{"formula": "ZrTiGe2O8", "sg": "Immm", "xc": "GGA-PBE", "remark": "doubtful: it includes the strain energy of another functional's geometry", "TiGeO4–ZrGeO4 mixing energy (Cmmm endmembers as reference) [meV atom⁻¹]": 5.792}